First-principles data

| Compound | Symmetry | Case | experimental value | Theory | Remark | Result |
|---|---|---|---|---|---|---|
| GeSi2N4(001) slab | P21/m | d_slab = 13.6 Å | - | PBEsol | - | electron affinity 4.16 eV |
| Ta3NbN4O4 | P1 | - | - | PET-OMat-S (machine-learned potential) | - | energy of mixing from TaNO and NbNO in the P21/c structure 0.394 meV/atom |
| fergusonite yttrium orthoniobate | - | - | - | PBEsol | - | energy of formation -3.25 eV/atom |
| low quartz (silicon(IV) oxide) | - | - | band gap 8.9 eV (hexagonal, direct) | HSE06@PBE | - | calculated band gap 7.54 eV |
| TiSc2SiO7(010) slab | Cm | d_slab = 8.8 Å | - | SevenNet-0+D3(BJ) (machine-learned potential) | - | surface energy 1.47 J/m2 |
| WTaO4 | Cmmm | bromine at the oxygen position (next to 2 Ta and 1 W), dopant: Br, 25% | - | r2SCAN | - | lattice constant c 2.873 Å; change in volume per atom 21.77 % |
| c-boron nitride(110) slab | - | d_slab = 5.1 Å | - | PBE | - | ionization energy 6.48 eV |
| Mg2SSe | R-3m | - | - | PBEsol | - | energy of formation -1.37 eV/atom |
| ordered Ba0.75Sr0.25(110) slab | Fm-3m | d_slab = 10.3 Å | - | PBE+D3(BJ) | doubtful: it includes the strain energy of another functional's geometry | surface energy 0.41 J/m2 |
| Al4Ti | Immm | - | - | PBE | - | volume 16.4 Å³/atom |
| ordered Sn0.5Ge0.5O2(100) slab | Cmmm | d_slab = 6.5 Å | - | HSE06@PBE | - | calculated smallest direct gap 2.690 eV |
| Nb2PdS6 | - | neutral niobium vacancy in a sheet, periodic cell with 27 atoms | - | LDA | doubtful | work function 5.42 eV |
| ordered Hf0.25Zr0.75O2 | Immm | neutral oxygen vacancy (site 3 of 3), 24-atom simulation cell, with respect to the elemental phases | - | TPSS | doubtful: it includes the strain energy of another functional's geometry | defect formation energy 6.94 eV |
| ordered ZnS0.5Te0.5(11-20) slab | R3m | d_slab = 6.1 Å | - | HSE06@PBE | - | electron affinity 3.48 eV |
| Cu3Ni2(001) slab | C2/m | d_slab = 4.0 Å | - | MACE-MPA-0 (machine-learned potential) | - | surface energy 2.18 J/m2 |
| ordered Sn0.75Ge0.25SSe | P-3m1 | neutral germanium self-interstitial, 36-atom simulation cell, with respect to the elemental phases | - | r2SCAN+D3(BJ) | - | defect formation energy 1.13 eV |
| Fe2N | Pbcn | (001) surface, 4.7 Å film | - | PBE | - | surface energy 1.37 J/m2 |
| stannite Cu2CdSnS4 | I-42m | - | a = 5.586 Å (298 K) | r2SCAN | - | lattice constant a 5.584 Å; lattice constant c 10.88 Å |
| ordered Cd0.5Hg0.5S0.5Se0.5(11-20) slab | P3m1 | d_slab = 6.3 Å | - | HSE06 | - | calculated smallest direct gap 2.439 eV |
| ordered Si0.5Sn0.375Ge0.125 | P-43m | neutral tin self-interstitial, periodic cell with 32 atoms | - | r2SCAN | - | largest shift of a host atom 2.701 Å |
| Ti4TaHf3Si8 | Pm | neutral antisite hafnium on the titanium sublattice (site 3 of 4), periodic cell with 32 atoms | - | PBEsol | - | mean outward shift of the defect site's first shell of neighbours 0.042 Å; largest shift of a host atom 0.055 Å |
| ordered TiTa0.5Nb0.5O4 | Immm | - | - | PBEsol | doubtful | density of states within about 0.4 eV of the Fermi level 0.475 states/eV per atom; spin polarisation near the Fermi level 23.46 % |
| magnesium monosulfide(10-10) slab | P63mc | d_slab = 10.5 Å | - | PBE | - | surface energy 0.86 J/m2 |
| GaBP2 | P-4m2 | iron at the gallium position, 1 out of 8 | - | PBE | - | calculated gap between filled and empty levels 0.153 eV |